First-principles data

the aqueous conversion of [Bi(C2H6O7P2)(H2O)6]⁺ (dodecahedral, singlet, ligand bound by 2 phosphoryl O, protonated at alcohol O and phosphoryl O ×2) to [Bi(C2H6O7P2)(H2O)4]⁺ (octahedral, singlet, ligand bound by 2 phosphoryl O, protonated at alcohol O and phosphoryl O ×2) (balanced by liquid water; ligand, in any protonation state: 1-hydroxyethane-1,1-diphosphonate) was studied in LC-ωPBE-D3(BJ)/SMD//B3LYP-D4 with no outer waters (remark: not checked against measurements), where its ΔG⦵ at 25 °C equals -8.2 kJ/mol. Within HSE06 on r2SCAN geometries, an O atom (neighbours Ga at 1.85 Å (which has 4 O), Zn at 1.91 Å (3 O), Ga at 1.92 Å (3 O); 3.11 Å from the defect) at an O vacancy holding two H (charge +1; as H2; the missing O was bonded to 1 Ga and 2 Zn; nearest metals Ga at 1.8 Å, Zn at 2.6 Å, Zn at 2.8 Å, In at 3.1 Å and Ga at 3.7 Å) in InGaZnO4 in a low-density amorphous state at 4.75 g/cm³ (remark: not checked against measurements; a learned potential made the glass; the structure isn't a minimum in HSE06; this form is never the stable one in HSE06) is found to have a ¹⁷O a_iso of -100 MHz, a ¹⁷O hyperfine tensor eigenvalue closest to zero of -86.0 MHz, an intermediate-magnitude principal value of the ¹⁷O hyperfine tensor of -87.0 MHz and a ¹⁷O HFC tensor principal value of greatest magnitude of -126 MHz. sphalerite-type Al0.75Sc0.25N with 6.25% Be occupancy of the cation sites and a compensating vacancy fraction of 2.08% on the N sites (cell and ions relaxed to zero stress, single Al33Sc12Be3N47 SQS cell) was studied in PBEsol (remark: not checked against measurements), where its ΔE relative to wurtzite equals 87.2 meV per formula unit. the gas-phase reaction GaBr3 → GaBr2 + Br was studied in r2SCAN-D4//PBE0-D3(BJ) (remark: not checked against measurements), where its reaction enthalpy for bond cleavage at 298 K equals 334.1 kJ/mol.